- BaAg2SiTe3Se (P1), holes: r2SCAN + spin-orbit coupling (remark: The undoped crystal's own electrons and holes change the coefficient by 10 μV/K or more up to 10¹⁹ per cm³ at 600 K and up to 10¹⁹ at 900 K, and the second set's often at heavier doping and lower temperature too. Those values hang on the gap, and on giving electrons and holes the same relaxation time. r2SCAN usually makes a gap too narrow. HSE06 gives these bands a gap of 0.55 eV) S (300 K, doping 1e+18 cm⁻³) 355 μV K⁻¹, S (300 K, doping 1e+19 cm⁻³) 175 μV K⁻¹, S (300 K, doping 1e+20 cm⁻³) 50 μV K⁻¹
- RbGeCl3 (P21/m), holes: r2SCAN + spin-orbit coupling S (300 K, doping 1e+18 cm⁻³) 701 μV K⁻¹, S (300 K, doping 1e+19 cm⁻³) 503 μV K⁻¹, S (300 K, doping 1e+20 cm⁻³) 306 μV K⁻¹, S (300 K, doping 1e+21 cm⁻³) 119 μV K⁻¹
- triclinic TiNbSbO6 (P-1), conduction-band electrons: r2SCAN + spin-orbit coupling S (300 K, doping 1e+18 cm⁻³) -750 μV K⁻¹, S (300 K, doping 1e+19 cm⁻³) -552 μV K⁻¹, S (300 K, doping 1e+20 cm⁻³) -357 μV K⁻¹, S (300 K, doping 1e+21 cm⁻³) -174 μV K⁻¹
- triclinic C12H10Cl2HgN2O4 (P-1), conduction-band electrons: r2SCAN + spin-orbit coupling (remark: The electrons are so heavy that they may hop rather than move in bands, which the calculation assumes) S (300 K, doping 1e+18 cm⁻³) -655 μV K⁻¹, S (300 K, doping 1e+19 cm⁻³) -457 μV K⁻¹, S (300 K, doping 1e+20 cm⁻³) -259 μV K⁻¹, S (300 K, doping 1e+21 cm⁻³) -81 μV K⁻¹